ordered Ag3Ga0.5Al0.5F6 in #166 | GGA-PBE | computed energy band gap: 0.81 eV